compound & space group & case & functional & electronic DOS in a window of about ±0.2 eV centered on the Fermi energy [states/eV per atom] \\
\hline
BaAg2Ge2 & I4/mmm & - & r2SCAN-L & 0.380 \\
Hf2TaSe4Te2 & P3m1, no. 156 & -0.5% axial strain in the [1-100] direction & v2-sregTM & 0.374 \\